{"formula": "Mo(110) surface, no adsorbates or surface termination groups", "case": "reaction Cl* + SiMe3* → SiMe3Cl (ligand's removal by a reducing agent's fragment; following SiMe3Cl → SiMe3* + Cl*; the grafted Si is bonded to three Mo of the surface), surface cell area 1.12 nm²", "xc": "r2SCAN+rVV10", "TS distance between the Si and Cl atoms that become bonded [angstrom]": 2.46, "length of the shortest of 3 scissile Si–Mo bonds in the TS geometry [angstrom]": 3.54, "TS bond length r(Si–Mo), longest of 3 bonds broken in the reaction [angstrom]": 5.27, "length of the shortest of 3 scissile Cl–Mo bonds in the TS geometry [angstrom]": 2.54, "TS bond length r(Cl–Mo), longest of 3 bonds broken in the reaction [angstrom]": 3.49, "TS bond length of the shorter of the two C–Mo bonds that are cleaved [angstrom]": 4.22}
{"formula": "hydroxylated α-cristobalite SiO2(101) with 4.9 single silanols per nm²", "case": "etch step (*O)3Si(OH) + HCl(g) + H2O(g) → (*O)3SiCl + H2O(g) + H2O(g) (HCl replacing OH, with H2O as the proton's relay), surface unit cell of 1.63 nm²", "xc": "r2SCAN+rVV10", "remark": "the saddle covers only a later part of the step", "silicon-chlorine distance in the transition-state geometry, for the bond that forms [angstrom]": 2.10, "O-H distance at the transition state (a bond that the reaction forms, shorter of two) [Å]": 0.97, "O-H distance at the transition state (a bond that the reaction forms, longer of two) [Å]": 0.98, "r(Cl-H) at the TS, bond broken [angstrom]": 3.02, "r(O-H) at the TS, bond broken [angstrom]": 1.79, "r(Si-O) at the TS, bond broken [angstrom]": 2.38}
{"formula": "(2×1) Si(100) with H on every dimer atom, one each", "case": "etch step Cl(g) → Cl (on its neighbour Si), with none of the surface's bonds parted (the first reaction of Cl• near the Si-Si back bond of (*Si)2SiCl2; once the site has reacted with 1 HCl), surface unit cell of 1.18 nm²", "xc": "r2SCAN+rVV10", "remark": "its electronic state is in doubt; the etchant has already bound at the start; the saddle may be that of another motion", "silicon-chlorine distance in the transition-state geometry, for the bond that forms [angstrom]": 2.68, "lower bound on the imaginary frequency of the transition state [cm-1]": 113}
{"formula": "bare Ru(0001)", "case": "reaction SiMe3Cl → SiMe3* + Cl* (SiMe3Cl = chlorotrimethylsilane), 1.01 nm² cell", "xc": "r2SCAN+rVV10", "d_TS(Si–Cl) of the bond cleaved in the reaction [angstrom]": 2.44, "lower bound on the imaginary frequency of the transition state [cm-1]": 159}
{"formula": "Si0.5Ge0.5(100)-2×1 capped with one H per dimer atom", "case": "etch step (*Ge)(*GeH)(*Si)SiH + HCl(g) → (*Ge)(*GeH)(*Si)SiCl + H2(g) (HCl replacing H), 1.22 nm² cell, Si site starting with bonds of 1.49 Å to H, 2.36 Å to another Si, and 2.40 and 2.45 Å to Ge", "xc": "r2SCAN+rVV10", "remark": "one random arrangement of the alloy", "silicon-chlorine distance in the transition-state geometry, for the bond that forms [angstrom]": 2.66, "H-H distance at the transition state (a bond that the reaction forms) [Å]": 0.87, "r(Cl-H) at the TS, bond broken [angstrom]": 1.80, "r(Si-H) at the TS, bond broken [angstrom]": 1.75, "lower bound on the imaginary frequency of the transition state [cm-1]": 629}
{"formula": "bare Cu(111)", "case": "reaction Si2Cl6 → Si(SiCl3)Cl2* + Cl*, 0.88 nm² cell", "xc": "r2SCAN+rVV10", "d_TS(Si–Cl) of the bond cleaved in the reaction [angstrom]": 2.15, "lower bound on the imaginary frequency of the transition state [cm-1]": 128, "zero-point vibrational energy (ZPVE) correction to the transition-state energy vs separated reactants [eV]": -0.03}